| compound | space group | case | functional | theoretical minimum direct band gap [eV] | measured |
|---|---|---|---|---|---|
| CuAlSe2 | P63/mmc | - | DSH | 2.579 | CuAlSe2 (chalcopyrite, I-42d): band gap = 2.71 eV |
| monoclinic Na3AgBr3I | Cm | - | r²SCAN+SOC | 3.338 | - |
| LiCN | Pmmn | - | DD-PBE0 | 8.497 | - |
| orthorhombic LiInSSe | I2_12_12_1 | -3% uniaxial strain parallel to [100] | HISS | 3.239 | - |